First-principles data

Within r2SCAN+rVV10, a (100)-oriented surface of In3SbS6 (P21/m) (terminated by In over 2 S, from the bulk band edges) is found to have an electron affinity of 5.17 eV.
A (20-1)-oriented surface of InSb2S4Cl (C2/m) (terminated by a half layer of S over Sb2Cl, from the bulk band edges) was studied in DFT-HSE06, where its electron affinity equals 3.91 eV.
A (103)-oriented surface of Ag3Ga2AlSe6 (I-4) (terminated by 3 Se over GaAl2, from the bulk band edges) was studied in DFT-HSE06, where its electron affinity equals 4.52 eV.
Within DFT-HSE06, a (110)-oriented surface of Ga4AsP3 (P-43m) (terminated by Ga2AsP over Ga2P2, from the bulk band edges) is found to have an electron affinity of 3.67 eV.
Within DFT-r2SCAN, a (001)-oriented surface of magnesium tetraphosphide (MgP4) (P21/c) (terminated by a half layer of P over Mg, from the bulk band edges) is found to have an electron affinity of 3.98 eV.
Within DFT-HSE06, a (100)-oriented surface of AgPd(SO4)2 (C2/m) (terminated by O over O and S, from the bulk band edges) is found to have an electron affinity of 7.50 eV.
A (100)-oriented surface of MgCd3S4 (P-43m) (terminated by a half layer of Cd over 2 S, from the bulk band edges) was studied in DFT-HSE06, where its electron affinity equals 3.73 eV.
Within DFT-HSE06, a (001)-oriented surface of barium triselenide (BaSe3) (P-421m) (terminated by 2 Se over Se, from the bulk band edges) is found to have an electron affinity of 4.49 eV.
Within DFT-r2SCAN, a (111)-oriented surface of BiCuO2 (C2/m) (terminated by O over O and Bi2Cu2, from the bulk band edges) is found to have an electron affinity of 3.56 eV.
A (210)-oriented surface of rock-salt calcium sulfide (Fm-3m) (terminated by CaS over CaS, from the bulk band edges) was studied in DFT-HSE06, where its electron affinity equals 2.05 eV.
A (01-12)-oriented surface of Ba2SrWO6 (R-3) (terminated by 2 O over SrW, from the bulk band edges) was studied in DFT-r2SCAN, where its electron affinity equals 2.11 eV.
A (11-1)-oriented surface of Cu2B2SeS3 (C2) (terminated by S over CuB, from the bulk band edges) was studied in DFT-r2SCAN, where its electron affinity equals 3.35 eV.